We ran DFT-r2SCAN on tetragonal CdNaRbS$_2$ (space group I$\bar{4}$m2) and found that its calculated VBM–CBM gap is 2.06 eV. When orthorhombic LuYO$_3$ (space group Pnma) (ε$_{biax}$ = +4.5% in the (001) plane, all other strains zero) is calculated with HISS, the calculated lowest direct band-gap energy E$_{dir}$ is 6.399 eV. We ran MACE-MPA-0 (machine-learned potential) on Li2InGaS4 (space group I-4) and found that its elastic tensor component C$_{44}$ is 32.68 GPa, its Poisson's ratio (Hill) is 0.275, its polycrystalline P-wave velocity is 4.774 km/s, its polycrystalline shear wave velocity is 2.659 km/s and its Debye temperature (elastic) is 314.6 K. When orthorhombic Cd$_2$ZnMg$_2$O$_5$ (space group Imm2) is calculated with DFT (LDA), the electron band mass is 0.17 m_0. When orthorhombic PbCu$_2$Te$_3$ (space group Imm2) is calculated with rev-vdW-DF2, the average volume per atom is 31.1 Å^3/atom. When antiferroelectric NaCN is calculated with DD-PBE0, the calculated lowest direct band-gap energy E$_{dir}$ is 9.899 eV. We ran DFT-PBEsol on Mn2P (space group I4/mcm) (+1.2% shear strain between [001] and [110]) and found that its wavenumber of the lowest-lying optical phonon at the Brillouin zone centre (negative if imaginary) is 194.2 1/cm. We ran SevenNet-0 (machine-learned potential) on orthorhombic AlZnTa$_2$ (space group Amm2) (remark: doubtful: it relaxed to a cell whose proportions differ from the given one's by over 8%) and found that its average volume per atom is 16.5 Å^3/atom.